Calculated properties

- aqueous-phase silicon–nitrogen bond hydrolysis assisted by H2SO4 in silicon nitride modeled as the Si(NH2)2(OH)-NHSiH3 cluster, 3 additional explicit water molecules, 1 M preassociated etchant, associative pathway: LC-ωPBE-D3(BJ)/SMD//B3LYP-D4 (remark: this method missed its lab check) ΔG(INT4) vs. separated reactants (adduct, 25 °C) -62.1 kJ/mol, relative Gibbs energy of transition state 5 (Si–N scission, 25 °C, separated reactants = 0) -39.5 kJ/mol, Gibbs free energy of the product complex relative to the separated reactants at 25 °C -138.9 kJ/mol
- CHCHCHCCH(ads) → CHCHCHC(ads) + CH(ads) on NiSi(010) (Ni–Si termination, axis order b < a < c): rev-vdW-DF2 (remark: this method missed its lab check; the surface itself rearranges) activation barrier relative to the adsorbed reactant 1.32 eV
- alpha-aluminium oxide, Ba_Al defect, q = -1, Ba relaxed off-site, no electron–phonon scattering, defect density 1e20 cm⁻³, isotropic average: PBEsol (partly with r²SCAN force constants) + T-matrix and Boltzmann transport (remark: the same calculation in r2SCAN missed its lab check on dopants that give free carriers; the defect's scattering is probably a little low) lattice thermal conductivity κL at room temperature for a boundary mean free path of 20 nm 9.67 W/mK, lattice thermal conductivity κL at room temperature for a boundary mean free path of 100 nm 14.3 W/mK, lattice thermal conductivity κL at room temperature for a boundary mean free path of 1000 nm 20.1 W/mK
- free-standing HfO2 slab (parent phase: monoclinic P21/c, orientation: (100), cation layers: 6), with 1 adsorbed H2O per face in a 27 Å² surface unit cell: PBEsol on r²SCAN+rVV10 geometries (remark: not checked against measurements) total energy referenced to the bulk monoclinic (P21/c) crystal and isolated H2O molecules at T = 0 K 201.2 meV per cation
- Cl_i in a-InGaZnO4 (quench rate 270 K/ps), Fermi level at the conduction band edge, relative to ½Cl2: HSE06 (relaxed in HSE06) (remark: a learned potential made the glass; not checked against measurements) formation energy standard deviation among defect sites, charge -1 0.40 eV
- zinc-blende SiGe (space group F-43m), Cd on Si's site, an ordered alloy, net spin 1 μB at charge -1 and 0 μB at charge -2: DD-r²SCAN ΔQ (-1/-2) 1.67 amu^½ Å, max. atomic displacement, -1/-2 0.08 angstrom
- amorphous In-Ga-Zn oxide (In:Ga:Zn = 3:1:1), Zn atom (bonded to 5 O; 2.81 Å from the defect) at interstitial H (charge +1; as a hydroxyl; nearest metals In at 2.4 Å, In at 2.8 Å, Zn at 2.8 Å, In at 2.8 Å and In at 2.9 Å): r²SCAN (remark: not checked against measurements; a learned potential made the glass; without the cell's charged background, about 0.2 eV higher per unit of positive charge; with the core hole its sign may differ) initial-state contribution to the Zn 1s binding energy shift from the average over Zn atoms in the defect-free film 0.09 eV, ΔEB(Zn 1s, initial state) with respect to the same site in the defect-free cell -0.06 eV
- the reaction AlH3(N(CH3)3)* → AlH3* + N(CH3)3* on Mo(110): rev-vdW-DF2 (remark: this method puts whole depositions too far uphill) surface reaction energy ΔE, each adsorbate in its own cell 0.57 eV
- Pd in place of one Ti atom 1.8 Å below the Si-terminated C54-TiSi2(111) surface, axes a < b < c: rev-vdW-DF2 (remark: this method missed its lab check on pure metals; the clean surface is partly reconstructed) energy to replace one titanium atom with palladium using the elemental solids as reservoirs 1.22 eV, segregation energy ΔE_seg referenced to a like site 4.7 Å beneath the surface (negative values favour this site) -0.41 eV
- silicon, N_Si defect, 1×10²⁰ cm⁻³ of defects in the +1 charge state, neglecting phonon-carrier scattering: PBEsol (partly with r²SCAN force constants) + T-matrix and Boltzmann transport (remark: the same calculation in r2SCAN missed its lab check on dopants that give free carriers) mean defect-induced phonon scattering rate at 1 THz 0.021 ns⁻¹, mean defect-induced phonon scattering rate at 1.5 THz 0.13 ns⁻¹, mean defect-induced phonon scattering rate at 2 THz 0.50 ns⁻¹, mean defect-induced phonon scattering rate at 3 THz 10 ns⁻¹, mean defect-induced phonon scattering rate at 4 THz 64 ns⁻¹, mean defect-induced phonon scattering rate at 6 THz 99 ns⁻¹
- In-Ga-Zn oxide (amorphous, 5:1:3 metal atomic ratio), O atom (bonded to 1 In, 2 Ga and 1 Zn; 2.89 Å from the defect) at an O vacancy (charge 0; the missing O was bonded to 1 Ga and 2 Zn; nearest metals Ga at 1.6 Å, Zn at 1.7 Å, Zn at 1.8 Å, In at 3.0 Å and Ga at 3.4 Å): r²SCAN (remark: such values missed their lab check; a learned potential made the glass) C_Q(¹⁷O) 3.25 MHz, ηQ 0.17
- reaction Fe(C2H4)(CO)3(g) + e⁻ → Fe(CO)3⁺(g) + C2H4(g) + 2e⁻: B2GP-PLYP-D3(BJ)//ωB97X-D3(BJ) (remark: not checked against measurements; a ground state's spin is unsure; spin-contaminated) thermodynamic threshold energy at 0 K 8.16 eV
- gas-phase reaction Si(CH3)2(N(CH3)2)2 + Si(OH)(CH3)(OSiH3)2 → Si(CH3)(OSiH3)2(OSi(CH3)2(N(CH3)2)) + HN(CH3)2, second reactant: a molecular model of a silanol beside a methyl; surface modeled: a low-k organosilicate: PW6B95-D3(BJ)//ωB97X-D3(BJ) (remark: not checked against measurements) ΔHr(T = 298 K) -88.6 kJ/mol
- GaCl3 adsorbed on amorphous SiO2 with 4.1 OH per nm², coverage 0.69 per nm², intact: RPBE-D3//r²SCAN+rVV10 (remark: the same calculation in r2SCAN+rVV10 missed its lab check; one small patch, and a learned potential made the glass; counts from the monomer, though the vapour can be largely dimers; the surface is metastable, as it has a lower form) electronic adsorption energy ΔE_ads, exothermic negative -1.05 eV
- clean Ru(0001), reaction C2H5S* + H2 → EtSH + H* at a full inhibitor layer of ethanethiol (bound by EtSH → C2H5S* + ½ H2; 6.3 per nm²), 1.57 nm² supercell: optB88-vdW//r²SCAN+rVV10 (remark: r2SCAN+rVV10 missed its lab check on layers' densities and losses; a lower path may exist) transition-state energy relative to the adsorbed state 0.86 eV, transition-state energy relative to the separated reactants 0.79 eV, highest barrier measured from an on-path minimum 1.09 eV
- H-covered Ge(001)-2×1, strained by −3.0% in its plane, reaction H* + H* → H2(g) (recombinative desorption) at neighbouring atoms of two dimers in one row (Ge-H and Ge-H), 2.41 nm² cell: rev-vdW-DF2//r²SCAN+rVV10 (remark: r2SCAN+rVV10 missed its lab check on barriers; its electronic state is in doubt) reverse barrier from the adsorbed products -0.04 eV
- amorphous In-Ga-Zn oxide (In:Ga:Zn = 1:2:1), O atom (bonded to 1 In and 2 Ga; 3.99 Å from the defect) at interstitial H (charge -1; as a hydroxyl; nearest metals Ga at 2.3 Å, In at 2.5 Å, Ga at 2.6 Å, In at 2.8 Å and Ga at 2.9 Å): r²SCAN (remark: such values missed their lab check; a learned potential made the glass; it may ionize in a larger cell; metals trap two of the electrons, and in HSE06 such forms are almost never as stable as charge +1; includes a lasting rearrangement of the glass) C_Q(¹⁷O) 4.07 MHz, ηQ 0.88
- tetragonal Be2Nb3 (space group P4/mbm, #127), monocrystalline, zero surface specularity, mean over crystallographic orientations: PBEsol + a Boltzmann size-effect model (remark: not checked against measurements; its bulk resistivity comes from a calculation that missed its lab check) thin-film resistivity at 295 K and 5 nm thickness 50.9 μΩ-cm, thin-film resistivity at 295 K and 10 nm thickness 45.9 μΩ-cm, thin-film resistivity at 295 K and 20 nm thickness 43.6 μΩ-cm, thin-film resistivity at 295 K and 50 nm thickness 42.3 μΩ-cm
- gas-phase dissociative electron attachment e⁻ + Zr(OMe)4(NH3) → Zr(OMe)3(NH3) + OCH3⁻: ωB97M-V//ωB97X-D3(BJ) (remark: not checked against measurements) thermodynamic threshold energy at 0 K 3.35 eV
- the gas-phase dissociative electron attachment e⁻ + PO2I → PO2 + I⁻: CCSD(T)//ωB97X-D3(BJ) (remark: not checked against measurements) thermodynamic threshold energy at 0 K -0.80 eV
- the gas-phase ligand exchange Al(CH3)3 + AlH3 → AlH(CH3)2 + AlH2(CH3): r²SCAN-D4//ωB97X-D3(BJ) (remark: not checked against measurements) ΔHr(T = 298 K) -1.2 kJ/mol
- CH3C(CH3)NCCH3* on Si-terminated CoSi2(111): rev-vdW-DF2 sum of net atomic Bader charges over the adsorbate -0.97 e, Δφ on adsorption at 1.12 nm² per adsorbate -1.30 eV, highest harmonic vibrational frequency of the adsorbate 3029 1/cm
- a-InGaO (In:Ga = 1:1), O vacancy holding one H (charge 0; as H on metal; the missing O was bonded to 3 In and 1 Ga; nearest metals In at 1.6 Å, Ga at 2.2 Å, In at 2.3 Å, In at 3.3 Å and Ga at 3.6 Å): LAK on r²SCAN geometries (remark: not checked against measurements; a learned potential made the glass; this form is never the stable one in HSE06) square root of the second central moment of the full EPR spectrum due to In, Ga and H hyperfine interactions 354.0 mT, standard deviation σ of the entire In, Ga and H hyperfine pattern in ESR after removing the nucleus with the largest contribution 67.7 mT, spin participation ratio (as a fraction of a cell of about 180 atoms) 0.039
- As dangling bond (backed by one As, one Ga and one In) with O in place of the As near the interface of Al2O3 on As-terminated In0.5Ga0.5As(001), at a depth of 0.9 Å in In0.5Ga0.5As, measured from interface 1 between its upper As-terminated (001) face and Al2O3: HSE (remark: one site in one model; the defect moves or rebonds away from this site; its depth differs with its charge) net magnetic moment (spin only) in charge state +2 0.00 μB, minimum bond length at the O atom (O–As bond), charge state +2 1.926 angstrom, IAO partial charge on O (charge state +2) -0.72 e